Calculated properties

[rev-vdW-DF2] MoReSe4, isolated sheet: ΔEf = -0.3 eV per atom
[DFT-LDA] α-quartz SiO2 (P3221) (remark: doubtful: it includes the strain energy of another functional's geometry): ΔEf = -3.2 eV per atom; vs observed: formation enthalpy -910.7 kJ/mol (alpha quartz, single crystal, 298.15 K)
[PET-OMat-S (machine-learned potential)] Fe6CoNi (P4/mmm): ΔEf = 0.0 eV per atom
[PET-OMat-S (machine-learned potential)] N3Sc2Y (Cmcm): ΔEf = -1.8 eV per atom
[GGA-PBE] NTiW (Cmmm): ΔEf = -0.7 eV per atom
[r²SCAN] BaO6PbTi2 (Pmm2): ΔEf = -3.0 eV per atom
[PBE+D3(BJ)] CdHgSSe (P3m1): ΔEf = -0.4 eV per atom
[GGA-PBE] CoCu2Ni2 (I4/mmm) (remark: doubtful: it includes the strain energy of another functional's geometry): ΔEf = 0.1 eV per atom
[DFT-LDA] AlGaNP (P3m1): ΔEf = -0.7 eV per atom
[vdW-DF-cx] Pd4AuAgSn4 (Pm) (remark: doubtful: it includes the strain energy of another functional's geometry): ΔEf = -0.4 eV per atom
[PET-OMAD-S+D3(BJ) (machine-learned potential)] ordered AlTe0.5Se0.5 (R3m): ΔEf = -0.4 eV per atom
[GGA-PBEsol] ordered BaZr0.5Hf0.5O3 (Fm-3m): ΔEf = -3.4 eV per atom
[r²SCAN+D3(BJ)] Br3F3Sc2 (R3) (remark: doubtful: it includes the strain energy of another functional's geometry): ΔEf = -3.1 eV per atom
[GGA-PBE] CoFe4Mn3 (C2/m) (remark: doubtful: it includes the strain energy of another functional's geometry): ΔEf = 0.1 eV per atom
[TPSS] ordered HgSe0.25Te0.75 (R3m) (remark: doubtful: it includes the strain energy of another functional's geometry): ΔEf = -0.1 eV per atom
[PET-OMat-S (machine-learned potential)] CoN2Ta (P-6m2): ΔEf = -0.4 eV per atom
[rSCAN] YInN2 (P3m1) (remark: doubtful: it includes the strain energy of another functional's geometry): ΔEf = -0.9 eV per atom
[GGA-PBEsol] Ga4Al2As5Sb (Pm): ΔEf = -0.3 eV per atom
[PET-OMat-S (machine-learned potential)] Si5C4Ge (R3m): ΔEf = 0.0 eV per atom
[GGA-PBEsol] BaPd2Sb2 (P4/mmm): ΔEf = -0.7 eV per atom
[GGA-PBE] ordered Mg0.75Cd0.25S (Pm-3m): ΔEf = -1.2 eV per atom
[r²SCAN] SnZn3O4 (P4/mmm): ΔEf = -1.2 eV per atom
[r²SCAN] CoTe (P63/mmc): ΔEf = 0.0 eV per atom; vs observed: formation enthalpy -37.6 kJ/mol (NiAs type, 298 K)
[GGA-PBEsol] TiSe (Pm-3m): ΔEf = -1.0 eV per atom; vs observed: TiSe (phase not stated): formation enthalpy -222 kJ/mol (298.15 K, provisional value, uncertainty 42 kJ/mol, phase homogeneity range uncertain, calorimetry)